Calculations on a neutral Ga antisite on the Sb site (site 6 of 7) in In<sub>3</sub>Ga<sub>3</sub>AlSb<sub>7</sub> (Cm, #8) (42-site supercell, all Δμ = 0 relative to the elemental phases) with PET-OMat-S+D3(BJ) (machine-learned potential) yield a defect formation energy of 0.97 eV.
Calculations on a neutral Ga-on-Al antisite (next to 3 P and 1 Sb) in Ga3Al2P2Sb3 (R3m) (30-atom cell, from the pure elements) with r2SCAN+SOC (remark: doubtful: it includes the strain energy of another functional's geometry) yield a defect formation energy of 0.39 eV.
With PET-MAD-S 1.6 (machine-learned potential), we obtain for a neutral Pd monovacancy (next to 10 Ag and 2 Pd) in Pd<sub>3</sub>Ag<sub>5</sub> (Cmmm, #65) (supercell of 32 atoms, under silver-rich conditions) a defect formation energy of 0.79 eV.
Calculations on a neutral Fe antisite on the Ni site (site 2 of 3) in FeNi<sub>5</sub>B<sub>6</sub> (Amm2, #38) (36-site supercell, all Δμ = 0 relative to the elemental phases) with GGA-PBEsol yield a defect formation energy of -0.40 eV.
Calculations on a neutral native carbon interstitial in C2InSiZr4 (P-6m2) (32-atom supercell, referenced to the pure elements) with rev-vdW-DF2 (remark: doubtful: it includes the strain energy of another functional's geometry) yield a defect formation energy of 0.53 eV.
Calculations on a neutral V vacancy (next to 7 Mo and 7 V) in V3Mo2 (R-3m) (35-atom cell, Mo-rich) with r2SCAN+SOC (remark: doubtful: it includes the strain energy of another functional's geometry) yield a defect formation energy of 3.24 eV.
Calculations on a neutral In monovacancy (site 2 of 2) in In<sub>2</sub>GaAl<sub>3</sub>P<sub>6</sub> (P3m1, #156) (36-site supercell, all Δμ = 0 relative to the elemental phases) with r²SCAN yield a defect formation energy of 4.10 eV.
Calculations on the neutral H interstitial (H_{i}) in MoWTa2P4 (P-6m2) (32-atom supercell, referenced to the pure elements) with OFR2 (remark: doubtful: it includes the strain energy of another functional's geometry) yield a defect formation energy of 0.10 eV.
Calculations on a neutral Co vacancy (next to 8 Fe) in FeCo2 (P4/mmm) (24-atom cell, Fe-rich) with r2SCAN+rVV10 (remark: doubtful: it includes the strain energy of another functional's geometry) yield a defect formation energy of 2.00 eV.
Calculations on a neutral Ru antisite on the Co site in RuRhCo (P3m1, #156) (27-site supercell, all Δμ = 0 relative to the elemental phases) with HSE (remark: doubtful: it includes the strain energy of another functional's geometry) yield a defect formation energy of 0.56 eV.
With r²SCAN, we obtain for a neutral Y antisite on the Mg site in Mg<sub>2</sub>YPd<sub>4</sub>Zn (R-3m, #166) (32-site supercell, all Δμ = 0 relative to the elemental phases) a defect formation energy of -0.30 eV.
Calculations on a neutral Ca monovacancy in LiCaCl<sub>3</sub> (R3c, #161) (40-site supercell, all Δμ = 0 relative to the elemental phases) with LDA (remark: doubtful: it includes the strain energy of another functional's geometry) yield a defect formation energy of 10.25 eV.
Calculations on a neutral Hf monovacancy (site 2 of 4) in Hf<sub>4</sub>SSe<sub>3</sub>Te<sub>4</sub> (Pm, #6) (24-site supercell, all Δμ = 0 relative to the elemental phases) with rev-vdW-DF2 (remark: doubtful: it includes the strain energy of another functional's geometry) yield a defect formation energy of 4.74 eV.
Calculations on a neutral Mg antisite on the Sn site in Mg<sub>7</sub>InSn<sub>2</sub> (I4/mmm, #139) (30-site supercell, all Δμ = 0 relative to the elemental phases) with MS0 (remark: doubtful: it includes the strain energy of another functional's geometry) yield a defect formation energy of 1.54 eV.
With SevenNet-l3i5 (machine-learned potential), we obtain for a neutral La monovacancy in La<sub>2</sub>PtPd<sub>5</sub> (Pbam, #55) (32-site supercell, all Δμ = 0 relative to the elemental phases) a defect formation energy of 4.48 eV.
Calculations on a neutral In vacancy in PdIn2 (I4/mcm) (24-atom cell, In-rich) with PET-MAD-S 1.6 (machine-learned potential) yield a defect formation energy of 0.90 eV.